[the free ion's multiplets] BaEuO2 in No. 129: effective magnetic moment of the free f ion at 300 K = 7.9 Bohr magnetons